Calculated properties

With r2SCAN+rVV10, we obtain for Y6Bi2AsTe3 (C2/m) an absorption of a small sphere in water (400 to 700 nm) of 11 μm²/μm³ and an absorption of a small sphere in water (700 to 1350 nm) of 14 μm²/μm³.

Calculations on cubic YGa (Pm-3m, no. 221) with DFT (r2SCAN) yield an absorption of a small sphere in water (400 to 700 nm) of 11 μm²/μm³ and an absorption of a small sphere in water (700 to 1350 nm) of 3.0 μm²/μm³.

With DFT (r2SCAN), we obtain for tetragonal La<sub>4</sub>Au (I4/mmm, no. 139) an absorption of a small sphere in water (400 to 700 nm) of 18 μm²/μm³ and an absorption of a small sphere in water (700 to 1350 nm) of 4.2 μm²/μm³.

With DFT (r2SCAN), we obtain for rhombohedral Ba<sub>3</sub>Pt<sub>8</sub>Au (R3m, no. 160) an absorption of a small sphere in water (400 to 700 nm) of 15 μm²/μm³ and an absorption of a small sphere in water (700 to 1350 nm) of 5.9 μm²/μm³.

With DFT (r2SCAN), we obtain for orthorhombic MoCrRuPt (Pmmm, no. 47) an absorption of a small sphere in water (400 to 700 nm) of 7.6 μm²/μm³ and an absorption of a small sphere in water (700 to 1350 nm) of 3.1 μm²/μm³.

With DFT (r2SCAN), we obtain for TiNiPd (C2/m) an absorption of a small sphere in water (400 to 700 nm) of 8.2 μm²/μm³ and an absorption of a small sphere in water (700 to 1350 nm) of 5.3 μm²/μm³.

With DFT (r2SCAN), we obtain for Mg8Zn2Al (Immm) an absorption of a small sphere in water (400 to 700 nm) of 6.2 μm²/μm³ and an absorption of a small sphere in water (700 to 1350 nm) of 2.3 μm²/μm³.

With DFT (r2SCAN), we obtain for ZrPd7Sn2 (I4/mmm) an absorption of a small sphere in water (400 to 700 nm) of 13 μm²/μm³ and an absorption of a small sphere in water (700 to 1350 nm) of 4.0 μm²/μm³.

With DFT (r2SCAN), we obtain for hexagonal Y<sub>3</sub>Pd<sub>2</sub>Ga<sub>3</sub>Ge (P-62m, no. 189) an absorption of a small sphere in water (400 to 700 nm) of 15 μm²/μm³ and an absorption of a small sphere in water (700 to 1350 nm) of 3.7 μm²/μm³.

Calculations on tetragonal Mg<sub>2</sub>Pt<sub>9</sub>Sn (P4/mmm, no. 123) with DFT (r2SCAN) yield an absorption of a small sphere in water (400 to 700 nm) of 12 μm²/μm³ and an absorption of a small sphere in water (700 to 1350 nm) of 4.4 μm²/μm³.

Calculations on trigonal Mg<sub>3</sub>PdAg<sub>2</sub> (P-3m1, no. 164) with DFT (r2SCAN) yield an absorption of a small sphere in water (400 to 700 nm) of 22 μm²/μm³ and an absorption of a small sphere in water (700 to 1350 nm) of 1.4 μm²/μm³.

With DFT (r2SCAN), we obtain for Au8In3 (C2/m) an absorption of a small sphere in water (400 to 700 nm) of 18 μm²/μm³ and an absorption of a small sphere in water (700 to 1350 nm) of 2.4 μm²/μm³.

Calculations on tetragonal ScZr<sub>4</sub>P<sub>5</sub> (I4/mmm, no. 139) with DFT (r2SCAN) yield an absorption of a small sphere in water (400 to 700 nm) of 18 μm²/μm³ and an absorption of a small sphere in water (700 to 1350 nm) of 11 μm²/μm³.

With r2SCAN+rVV10, we obtain for monoclinic HfNbS<sub>4</sub> (P2/m, no. 10) an absorption of a small sphere in water (400 to 700 nm) of 16 μm²/μm³ and an absorption of a small sphere in water (700 to 1350 nm) of 7.5 μm²/μm³.

Calculations on hexagonal Ba<sub>2</sub>Pt<sub>7</sub>Al<sub>12</sub> (P-6, no. 174) with DFT (r2SCAN) yield an absorption of a small sphere in water (400 to 700 nm) of 18 μm²/μm³ and an absorption of a small sphere in water (700 to 1350 nm) of 4.9 μm²/μm³.

With DFT (r2SCAN), we obtain for orthorhombic Sc<sub>2</sub>Ru<sub>3</sub>Al (Cmmm, no. 65) an absorption of a small sphere in water (400 to 700 nm) of 16 μm²/μm³ and an absorption of a small sphere in water (700 to 1350 nm) of 6.9 μm²/μm³.

With DFT (r2SCAN), we obtain for hexagonal ordered LaCuSn<sub>0.5</sub>Ge<sub>0.5</sub> (P-6m2, no. 187) an absorption of a small sphere in water (400 to 700 nm) of 16 μm²/μm³ and an absorption of a small sphere in water (700 to 1350 nm) of 5.3 μm²/μm³.

With DFT (r2SCAN), we obtain for Zr2Ni9Ge (P4/mmm) an absorption of a small sphere in water (400 to 700 nm) of 11 μm²/μm³ and an absorption of a small sphere in water (700 to 1350 nm) of 2.4 μm²/μm³.

Calculations on monoclinic NiCo<sub>2</sub>Se<sub>6</sub> (C2/m, no. 12) with r2SCAN+rVV10 yield an absorption of a small sphere in water (400 to 700 nm) of 16 μm²/μm³ and an absorption of a small sphere in water (700 to 1350 nm) of 5.7 μm²/μm³.

Calculations on tetragonal BaCu<sub>2</sub>BSe<sub>4</sub> (I-42m, no. 121) with DFT (r2SCAN) yield an absorption of a small sphere in water (400 to 700 nm) of 4.0 μm²/μm³ and an absorption of a small sphere in water (700 to 1350 nm) of 11 μm²/μm³.

Calculations on Y3RuAl3Si2 (P-62m) with DFT (r2SCAN) yield an absorption of a small sphere in water (400 to 700 nm) of 9.8 μm²/μm³ and an absorption of a small sphere in water (700 to 1350 nm) of 4.0 μm²/μm³.

With DFT (r2SCAN), we obtain for CuZnSb (F-43m) an absorption of a small sphere in water (400 to 700 nm) of 6.6 μm²/μm³ and an absorption of a small sphere in water (700 to 1350 nm) of 6.7 μm²/μm³.

Calculations on orthorhombic Co<sub>2</sub>Ni<sub>3</sub>Ir (Cmmm, no. 65) with DFT (r2SCAN) yield an absorption of a small sphere in water (400 to 700 nm) of 11 μm²/μm³ and an absorption of a small sphere in water (700 to 1350 nm) of 3.3 μm²/μm³.

Calculations on Mg2Rh4SnGe (P4/mmm) with DFT (r2SCAN) yield an absorption of a small sphere in water (400 to 700 nm) of 17 μm²/μm³ and an absorption of a small sphere in water (700 to 1350 nm) of 6.9 μm²/μm³.